First-principles data

crystal & space group & method & colour CIELAB (L*) & colour CIELAB (a*) & colour CIELAB (b*) & colour CIELAB (C*) \\
\hline
ScZr₂Sb & Cmcm & DFT-r2SCAN & 74 & -2 & 1 & 2 \\
SrIr₂In₂ & P2₁/m & DFT-r2SCAN & 81 & 1 & 5 & 5 \\
ZrTaNb₂ & Fm3̄m & DFT-r2SCAN & 73 & 14 & -2 & 14 \\
Sr₂MgIr₄Ge₃ & P4̄m2 & DFT-r2SCAN & 77 & 2 & -1 & 2 \\
Fe₇CoN₂ & Fm3̄m & DFT-r2SCAN & 74 & 0.00 & 0.00 & 0.00 \\
Zr₄Ru₇Si₆ & Im3̄m & DFT-r2SCAN & 81 & -3 & 5 & 6 \\
Ni₂RhSe₆ & C2/m & r2SCAN+rVV10 & 80 & 2 & 3 & 4 \\
HgSnSe & Cmme & r2SCAN+rVV10 & 80 & -2 & -2 & 3 \\
BaU₄O₁₀ & I4/mmm & r2SCAN+U & 47 & 0.00 & -5 & 5 \\
Y₂Ru₂Si₂B & C2/m & DFT-r2SCAN & 72 & -3 & 0.00 & 3 \\
Sc₄Ir₃Zn & R3̄m & DFT-r2SCAN & 76 & 2 & 19 & 19 \\
NiPdSe & Pnma & DFT-r2SCAN & 78 & 1 & 7 & 7 \\
Ba₂MgAu₆Al & R3̄m & DFT-r2SCAN & 81 & -1 & 0.00 & 1 \\
Ti2VMo & Fm-3m & DFT-r2SCAN & 77 & 1 & 0.00 & 1 \\
LaZrAsO & P4/nmm & DFT-r2SCAN & 62 & -1 & -5 & 5 \\
Mg6PtZn & I4/mmm & DFT-r2SCAN & 92 & 0.00 & 2 & 2 \\
Ti₄AuSiC₂ & P6̄m2 & DFT-r2SCAN & 76 & -5 & 4 & 6 \\
Sr3Ni4Ge4 & Immm & DFT-r2SCAN & 76 & 2 & 7 & 7 \\
ThPt4Ge12 & Im-3 & DFT-r2SCAN & 77 & 1 & -5 & 5 \\
InBi₃ & C222 & r2SCAN+rVV10 & 93 & 0.00 & 2 & 2 \\
Sr2PdZn3 & Pmm2 & DFT-r2SCAN & 84 & -3 & 1 & 3 \\
TaAl & Cmcm & DFT-r2SCAN & 78 & 2 & 6 & 6 \\
VCo₅ & Cmmm & DFT-r2SCAN & 82 & 1 & -1 & 1 \\
LaMg₃Al₈ & P3m1 & DFT-r2SCAN & 89 & 0.00 & -2 & 2 \\
Zr₈Ga₂C₃N₃ & P3̄m1 & DFT-r2SCAN & 79 & -2 & 8 & 9 \\
La₃Ga₂Sn₃ & Cmcm & DFT-r2SCAN & 78 & 0.00 & 3 & 3 \\
Mo₂Ni₃Pt₄ & C2/m & DFT-r2SCAN & 86 & -2 & -2 & 2 \\
ScZn₈ & I4/mmm & DFT-r2SCAN & 88 & 2 & 2 & 3 \\
BaMg₄AgIn₂ & R3̄m & DFT-r2SCAN & 88 & -3 & -1 & 3 \\
Lu3Ir3Ga8 & Immm & DFT-r2SCAN & 76 & -1 & 2 & 2 \\
Ca3Au7Si2 & P2/m & DFT-r2SCAN & 80 & -1 & 5 & 5 \\
NbMn₃Rh₄ & P4/mmm & DFT-r2SCAN & 79 & 2 & -1 & 2 \\